DFT results

short-circuited Pd/PbZr$_{0.5}$Ti$_{0.5}$O$_{3}$/Pd heterostructure (tetragonal P4mm film, all layers (001)-oriented), 17 cation planes thick, ending in PbO, ordered alloy, fcc Pd strained to fit the film, single domain; TASK on r2SCAN+rVV10 geometries (remark: the same calculation in HSE06 missed its lab check; an interface reacted); electron barrier Φ$_{e}$ at the interface with negative bound polarization charge: 2.09 eV; Φ$_{n}$ (P pointing toward the interface): 2.34 eV; depth of the valence-band maximum below the electrode Fermi level (P away from the interface): 1.31 eV; Schottky barrier for holes Φ$_{Bp}$ (P toward the contact): 1.06 eV
a shorted capacitor of polar (Pca21) Hf0.5Zr0.5O2 (001) between Ta-ended TaN(111) electrodes, 8 cation planes thick, ordered alloy, rock-salt TaN strained to fit the film, abrupt single-domain model, polarization counted from cubic fluorite, with 1/2 O removed and 1/2 F added for each outermost cation at its top interface, polarized away from the top interface; TASK on r2SCAN+rVV10 geometries (remark: the same calculation in HSE06 missed its lab check); electron barrier Φ$_{e}$ at the interface with negative bound polarization charge: 1.46 eV; Φ$_{n}$ (P pointing toward the interface): 2.09 eV; depth of the valence-band maximum below the electrode Fermi level (P away from the interface): 3.89 eV; Schottky barrier for holes Φ$_{Bp}$ (P toward the contact): 3.27 eV
a shorted capacitor of polar (Pca21) Hf0.5Zr0.5O2 (001) between Ti-ended TiN(111) electrodes, 8 cation planes thick, ordered alloy, rock-salt TiN strained to fit the film, abrupt single-domain model, polarization counted from cubic fluorite, with Pt in place of the metal of the electrode's first plane at its top interface, polarized away from the top interface; RPBE on r2SCAN+rVV10 geometries (remark: the same calculation in HSE06 missed its lab check; an electrode reconstructed; the film became distorted at an interface); electron barrier Φ$_{e}$ at the interface with negative bound polarization charge: 2.36 eV; Φ$_{n}$ (P pointing toward the interface): 0.48 eV; depth of the valence-band maximum below the electrode Fermi level (P away from the interface): 1.76 eV; Schottky barrier for holes Φ$_{Bp}$ (P toward the contact): 3.65 eV
RuO$_{2}$(100)(O-terminated)/Hf$_{0.5}$Zr$_{0.5}$O$_{2}$(001)/RuO$_{2}$(100)(O-terminated) supercell in short circuit, with Hf$_{0.5}$Zr$_{0.5}$O$_{2}$ in the monoclinic P21/c phase, 8 cation planes thick, ordered alloy, clamped to the polar phase's lattice, twofold axis a along the polar phase's long axis, rutile RuO2 strained to fit the film, abrupt single-domain model; spin-polarized r2SCAN+rVV10 on geometries relaxed without spin (remark: the same calculation in HSE06 missed its lab check); mean of the top- and bottom-electrode barrier heights for electrons: 2.75 eV; E$_{F}$ − E$_{VBM}$ (mean of both interfaces): 1.60 eV
short-circuited Mo(110)/Hf$_{0.5}$Zr$_{0.5}$O$_{2}$(001)/Mo(110) capacitor with a polar Pca2_1 film, 8 cation planes thick, ordered alloy, bcc Mo strained to fit the film, single domain, polarization counted from cubic fluorite, with In in place of all the outermost cations and 1/2 O removed for each outermost cation at its top interface, polarized away from the top interface; LDA on r2SCAN+rVV10 geometries (remark: the same calculation in HSE06 missed its lab check; an interface reacted); electron barrier Φ$_{e}$ at the interface with negative bound polarization charge: 2.89 eV; Φ$_{n}$ (P pointing toward the interface): 1.12 eV; depth of the valence-band maximum below the electrode Fermi level (P away from the interface): 0.98 eV; Schottky barrier for holes Φ$_{Bp}$ (P toward the contact): 2.75 eV
a shorted capacitor of polar (Pca21) ZrO2 (001) between N-ended WN(0001) electrodes, 8 cation planes thick, NiAs-type WN strained to fit the film, abrupt single-domain model, polarization counted from cubic fluorite; PBEsol on r2SCAN+rVV10 geometries (remark: the same calculation in HSE06 missed its lab check; the electrode is strained by up to 6.8%; an electrode reconstructed); electron barrier Φ$_{e}$ at the interface with negative bound polarization charge: 0.91 eV; Φ$_{n}$ (P pointing toward the interface): 2.89 eV; Schottky barrier for holes Φ$_{Bp}$ (P toward the contact): 0.99 eV
wurtzite-phase Al$_{0.67}$Sc$_{0.33}$N(0001) layer between two molybdenum (110) contacts held at the same potential, 8 cation planes thick, ordered alloy with zigzag chains of the rarer cation, bcc Mo strained to fit the film, abrupt single-domain model, with 1 N removed and 1 O added for each outermost cation at its top interface, polarized away from the top interface; LDA on r2SCAN+rVV10 geometries (remark: the same calculation in HSE06 missed its lab check); electron barrier Φ$_{e}$ at the interface with negative bound polarization charge: 0.72 eV; Φ$_{n}$ (P pointing toward the interface): 1.15 eV; depth of the valence-band maximum below the electrode Fermi level (P away from the interface): 2.15 eV; Schottky barrier for holes Φ$_{Bp}$ (P toward the contact): 1.72 eV
short-circuited CoAl(110)/ZrO$_{2}$(001)/CoAl(110) capacitor with a ferroelectric Pca2_1 film, 8 cation planes thick, CsCl-type CoAl strained to fit the film, abrupt single-domain model, polarization counted from cubic fluorite; spin-polarized r2SCAN+rVV10 on geometries relaxed without spin (remark: the same calculation in HSE06 missed its lab check; the electrode is strained by up to 6.5%; sensitive to spin); electron barrier Φ$_{e}$ at the interface with negative bound polarization charge: 1.13 eV; Φ$_{n}$ (P pointing toward the interface): 2.35 eV; Schottky barrier for holes Φ$_{Bp}$ (P toward the contact): 2.07 eV
short-circuited TiN(111)/Al$_{0.67}$Sc$_{0.33}$N(0001)/TiN(111) capacitor with a wurtzite film and Ti-terminated electrodes, 8 cation planes thick, ordered alloy with zigzag chains of the rarer cation, rock-salt TiN strained to fit the film, abrupt single-domain model, with 1 N removed and 1 O added for each outermost cation at its top interface, polarized toward the top interface; TASK on r2SCAN+rVV10 geometries (remark: the same calculation in HSE06 missed its lab check; the electrode is strained by up to 5.6%; a band edge is near the Fermi level in r2SCAN+rVV10, so carriers may spill into the film); electron barrier Φ$_{e}$ at the interface with negative bound polarization charge: 0.68 eV; Φ$_{n}$ (P pointing toward the interface): 0.22 eV; depth of the valence-band maximum below the electrode Fermi level (P away from the interface): 3.08 eV; Schottky barrier for holes Φ$_{Bp}$ (P toward the contact): 3.54 eV
a shorted capacitor of polar (Pca21) HfO2 (111) between Ni(111) electrodes, 6 cation planes thick, fcc Ni strained to fit the film, abrupt single-domain model, polarization counted from cubic fluorite; PBEsol with a finer k-mesh on r2SCAN+rVV10 geometries (remark: the same calculation in HSE06 missed its lab check); electron barrier Φ$_{e}$ at the interface with negative bound polarization charge: 1.77 eV; Φ$_{n}$ (P pointing toward the interface): 1.80 eV; depth of the valence-band maximum below the electrode Fermi level (P away from the interface): 2.58 eV; Schottky barrier for holes Φ$_{Bp}$ (P toward the contact): 2.55 eV
wurtzite-phase Al$_{0.67}$Sc$_{0.33}$N(0001) layer between two tungsten (110) contacts held at the same potential, 8 cation planes thick, ordered alloy with zigzag chains of the rarer cation, bcc W strained to fit the film, abrupt single-domain model, with 1 N added for each outermost cation at its top interface, polarized away from the top interface; r2SCAN+rVV10 (remark: the same calculation in HSE06 missed its lab check; an electrode reconstructed); electron barrier Φ$_{e}$ at the interface with negative bound polarization charge: 2.40 eV; Φ$_{n}$ (P pointing toward the interface): 1.33 eV; depth of the valence-band maximum below the electrode Fermi level (P away from the interface): 0.61 eV; Schottky barrier for holes Φ$_{Bp}$ (P toward the contact): 1.68 eV
MFM capacitor at V = 0 (film: Pca21 ZrO$_{2}$ (001), both electrodes: TiN (111) with Ti termination), 8 cation planes thick, rock-salt TiN strained to fit the film, abrupt single-domain model, polarization counted from cubic fluorite, with 1/2 O removed and 1/2 F added for each outermost cation at its top interface, polarized away from the top interface; HSE06 band edges on the r2SCAN+rVV10 line-up (remark: this method missed its lab check; a band edge is near the Fermi level in r2SCAN+rVV10, so carriers may spill into the film; electrons in the film probably pin an interface's barrier); electron barrier Φ$_{e}$ at the interface with negative bound polarization charge: 1.18 eV; Φ$_{n}$ (P pointing toward the interface): 0.65 eV; depth of the valence-band maximum below the electrode Fermi level (P away from the interface): 4.39 eV; Schottky barrier for holes Φ$_{Bp}$ (P toward the contact): 4.92 eV
a shorted capacitor of polar (Pca21) Hf0.5Zr0.5O2 (001) between W(110) electrodes, 8 cation planes thick, ordered alloy, bcc W strained to fit the film, abrupt single-domain model, polarization counted from cubic fluorite, with Ru in place of the metal of the electrode's first plane at its top interface, polarized away from the top interface; RPBE on r2SCAN+rVV10 geometries (remark: the same calculation in HSE06 missed its lab check); electron barrier Φ$_{e}$ at the interface with negative bound polarization charge: 1.74 eV; Φ$_{n}$ (P pointing toward the interface): 1.82 eV; depth of the valence-band maximum below the electrode Fermi level (P away from the interface): 2.41 eV; Schottky barrier for holes Φ$_{Bp}$ (P toward the contact): 2.32 eV